Calculated properties

La2Rh4FeSb3 (No. 115)
functional: hybrid DFT (HSE06)
enthalpy of formation: -1.00 eV/atom

Cs2GeI4 (I4/mmm)
functional: WC
remark: doubtful: it includes the strain energy of another functional's geometry
enthalpy of formation: -1.22 eV/atom

Ca2ZnS3 (No. 164)
functional: hybrid DFT (HSE06)
remark: doubtful: it includes the strain energy of another functional's geometry
enthalpy of formation: -1.69 eV/atom

Li3NiH6 (No. 12)
functional: DFT (r2SCAN)
enthalpy of formation: -0.27 eV/atom

NiPtSi2 (No. 31)
functional: SCAN
remark: doubtful: it includes the strain energy of another functional's geometry
enthalpy of formation: -0.67 eV/atom

HfZr2S3Te3 (No. 8)
functional: r²SCAN+D3(BJ)
enthalpy of formation: -1.44 eV/atom

RbTlSc2Se4 (No. 187)
functional: hybrid DFT (HSE06)
enthalpy of formation: -1.62 eV/atom

PdPt3Ga8 (Pm-3m)
functional: DFT (PBEsol)
enthalpy of formation: -0.55 eV/atom

C22H32O4 (P-1)
functional: SCAN+rVV10
remark: doubtful: it includes the strain energy of another functional's geometry
enthalpy of formation: -0.20 eV/atom

Au2MoO4 (No. 227)
functional: AM05
remark: doubtful: it includes the strain energy of another functional's geometry
enthalpy of formation: -0.69 eV/atom

LiNbO3-type ZnGeO3 (No. 161)
functional: MACE-MPA-0 (machine-learned potential)
enthalpy of formation: -1.63 eV/atom

Y2Cr2CSi2 (No. 12)
functional: PET-OMat-S (machine-learned potential)
enthalpy of formation: -0.58 eV/atom

YHgSTe (No. 166)
functional: DFT (r2SCAN)
remark: doubtful: it includes the strain energy of another functional's geometry
enthalpy of formation: -1.23 eV/atom

Ba2MgZnN (P4/mmm)
functional: hybrid DFT (HSE06)
enthalpy of formation: -0.21 eV/atom

CsInSe (No. 129)
functional: DFT (LDA)
enthalpy of formation: -0.61 eV/atom

Nb2Mo3Se10 (Cm)
functional: r²SCAN+D3(BJ)
enthalpy of formation: -0.85 eV/atom

Y4LaIn3O12 (No. 2)
functional: SCAN
remark: doubtful: it includes the strain energy of another functional's geometry
enthalpy of formation: -3.07 eV/atom

Na2VS2F (No. 12)
functional: DFT (PBEsol)
enthalpy of formation: -1.61 eV/atom

Zr4RhCo3 (No. 123)
functional: WC
remark: doubtful: it includes the strain energy of another functional's geometry
enthalpy of formation: -0.43 eV/atom

FeNi2 (No. 164)
functional: MACE-MPA-0 (machine-learned potential)
enthalpy of formation: -0.02 eV/atom

C2N2Se3 (No. 62)
functional: HSE06+D3(BJ)
enthalpy of formation: 0.51 eV/atom

PdAgZnGa (No. 216)
functional: PET-OMat-S (machine-learned potential)
enthalpy of formation: -0.28 eV/atom

BAl3P3As (P3m1)
functional: PBEsol+D3(BJ)
enthalpy of formation: -0.21 eV/atom

CaGaAl (No. 194)
functional: AM05
remark: doubtful: it includes the strain energy of another functional's geometry
enthalpy of formation: -0.39 eV/atom